| formula | space group | system | method | result |
|---|---|---|---|---|
| trigonal Ta2W3Co4 | P-3m1 | - | PBEsol | formation energy 0.14 eV/atom |
| Li4NpO5 | I4/m | - | HSE06 | computed band gap 3.88 eV |
| rhombohedral La3Fe2Co6Ni | R-3m | - | PET-OMat-S (machine-learned potential) | volume 15.6 Å³/atom |
| orthorhombic BaMg6Ag2Au2 | Amm2 | - | PBEsol | volume 21.7 Å³/atom |
| GdY3Cu2O8 | Amm2 | -2% uniaxial strain along [010] | PBEsol | density of states within about 0.4 eV of the Fermi level 0.114 states/eV per atom; spin polarisation near the Fermi level 6.34 %; largest spin moment on one atom 6.834 μB; energy relative to the unstrained cell 5.354 meV/atom; uniaxial stress, positive in tension -7.053 GPa |
| trigonal InGaP2 | P3m1 | - | GFN1-xTB (tight binding) | volume 24.1 Å³/atom |
| hexagonal Mg4Pt2GaPb | P-6m2 | - | mBEEF | formation energy -0.60 eV/atom |
| tetragonal GeCO4 | I-4 | - | vdW-DF2 | computed band gap 3.74 eV |